Simulation summary

Q: What does r2SCAN shifted to the HSE06 gap give for cubic pyrochlore calcium pyroniobate?
A: The n∞ is 2.16, the high-frequency relative permittivity is 4.65, the real part of the complex refractive index at 589 nm is 2.24, the Abbe's number is 20, the optical absorption edge at 1 μm⁻¹ (direct transitions only) is 3.32 eV and the calculated absorption onset relative to the band gap is 0.39 eV.
As measured, Ca2Nb2O7 (phase not stated) has a refractive index of 1.97 (single crystal, least principal value).

Q: What does r2SCAN shifted to the HSE06 gap give for YCuOS (P4/nmm, tetragonal)?
A: The n∞ is 2.47, the high-frequency relative permittivity is 6.11, the real part of the complex refractive index at 589 nm is 2.61, the optical birefringence (λ → ∞) is 0.105, the birefringence value (Δn) at λ = 589 nm is 0.141 and the optical absorption edge at 1 μm⁻¹ (direct transitions only) is 2.78 eV.

Task: estimate the r2SCAN+rVV10 shifted to the HSE06 gap result for C22H32N4O4 (P-1, triclinic).
Answer: n∞ 1.71, high-frequency relative permittivity 2.92, real part of the complex refractive index at 589 nm 1.75, optical birefringence (λ → ∞) 0.290, birefringence value (Δn) at λ = 589 nm 0.337 and Abbe's number 24

Task: estimate the r2SCAN+rVV10 shifted to the HSE06 gap result for C8H12FeKN8 (C2/c, monoclinic).
Answer: n∞ 1.62, high-frequency relative permittivity 2.63, real part of the complex refractive index at 589 nm 1.64, optical birefringence (λ → ∞) 0.016, birefringence value (Δn) at λ = 589 nm 0.016 and Abbe's number 41

Q: What does r2SCAN shifted to the HSE06 gap give for AgZnF5 (C2/c, monoclinic)?
A: The n∞ is 2.09, the high-frequency relative permittivity is 4.37, the real part of the complex refractive index at 589 nm is 2.59, the optical birefringence (λ → ∞) is 0.742, the birefringence value (Δn) at λ = 589 nm is 1.806 and the optical absorption edge at 1 μm⁻¹ (direct transitions only) is 1.86 eV.

Task: estimate the r2SCAN+rVV10 shifted to the HSE06 gap result for SrSnTe2 (R-3m, rhombohedral).
Answer: n∞ 3.21, high-frequency relative permittivity 10.3, real part of the complex refractive index at 589 nm 4.12, optical birefringence (λ → ∞) 0.130, birefringence value (Δn) at λ = 589 nm 0.522 and optical absorption edge at 1 μm⁻¹ (direct transitions only) 1.95 eV

Task: estimate the r2SCAN shifted to the HSE06 gap result for KBeVSe3 (Cmcm, orthorhombic).
Answer: n∞ 2.68, high-frequency relative permittivity 7.18, real part of the complex refractive index at 589 nm 2.31, optical birefringence (λ → ∞) 0.766, birefringence value (Δn) at λ = 589 nm 0.727 and optical absorption edge at 1 μm⁻¹ (direct transitions only) 1.28 eV

Q: What does r2SCAN+rVV10 shifted to the HSE06 gap give for Cs2Sc2HfSe6 (C2/m, monoclinic)?
A: The n∞ is 2.44, the high-frequency relative permittivity is 5.95, the real part of the complex refractive index at 589 nm is 2.69, the optical birefringence (λ → ∞) is 0.206, the birefringence value (Δn) at λ = 589 nm is 0.354 and the optical absorption edge at 1 μm⁻¹ (direct transitions only) is 2.79 eV.

Task: estimate the r2SCAN+rVV10 shifted to the HSE06 gap result for Cs3Li2I5 (Imm2).
Answer: n∞ 1.84, high-frequency relative permittivity 3.38, real part of the complex refractive index at 589 nm 1.88, optical birefringence (λ → ∞) 0.006, birefringence value (Δn) at λ = 589 nm 0.008 and Abbe's number 26

Q: What does r2SCAN shifted to the HSE06 gap give for PtAuF6 (P-1)?
A: The n∞ is 1.96, the high-frequency relative permittivity is 3.86, the real part of the complex refractive index at 589 nm is 2.12, the optical birefringence (λ → ∞) is 0.228, the birefringence value (Δn) at λ = 589 nm is 0.352 and the optical absorption edge at 1 μm⁻¹ (direct transitions only) is 2.41 eV.

Q: What does r2SCAN+rVV10 shifted to the HSE06 gap give for C32H34N4O2 (P-1, triclinic)?
A: The n∞ is 1.94, the high-frequency relative permittivity is 3.78, the real part of the complex refractive index at 589 nm is 2.20, the optical birefringence (λ → ∞) is 0.949, the birefringence value (Δn) at λ = 589 nm is 1.509 and the optical absorption edge at 1 μm⁻¹ (direct transitions only) is 1.97 eV.

Task: estimate the r2SCAN+U shifted to the HSE06 gap result for YFeO3 (P63cm).
Answer: n∞ 2.06, high-frequency relative permittivity 4.26, real part of the complex refractive index at 589 nm 2.14, optical birefringence (λ → ∞) 0.071, birefringence value (Δn) at λ = 589 nm 0.086 and Abbe's number 15
Experiment gives YFeO3 (Pnma) a size of the birefringence of 0.034 (single crystal, n_a - n_b, light along c, wavelengths 1100-1800 nm; later compensator data somewhat smaller, polarization rotation spectrum).